Simulation summary

InGaN2 in P-4m2 by PBE0 (remark: doubtful: it includes the strain energy of another functional's geometry) → mixing energy relative to InN and GaN in the F-43m structure 51.43 meV atom⁻¹
beta-Y2Si2O7 in C2/m by PBE0 → theoretical maximum gap around the Fermi energy 7.395 eV, theoretical electronic gap between occupied and empty levels 7.395 eV
Pd3PtSe4S4 in P-1 by revPBE (remark: doubtful: it includes the strain energy of another functional's geometry) → mixing energy relative to PdSeS and PtSeS in the P21/c structure -0.216 meV atom⁻¹
rock salt BaO, (0 0 1) face, 14.0 Å slab by DFT (LDA) (remark: doubtful: it includes the strain energy of another functional's geometry) → surface formation energy 0.48 J m⁻²